Simulation summary

the product complex of the gas-phase protolysis ScCp3 + HI → ScCp2I + CpH, singlet by r2SCAN-D4//ωB97X-D3(BJ) (remark: not checked against measurements) => enthalpy at 298 K relative to the separated reactants -130.8 kJ/mol
gas-phase reaction Al(N(CH3)2)2F → Al(N(CH3)2)(CH3N)F + CH3 by PBE0-D3(BJ) (remark: not checked against measurements) => reaction enthalpy at 298 K 355.3 kJ/mol, reaction entropy at 298 K and 1 bar 190 J/(mol K)